First-principles data

At the hybrid DFT (HSE06) level, Sc₂In₄O₉ (space group P3̄c1, no. 165) shows a V/N of 12.3 Å³/atom.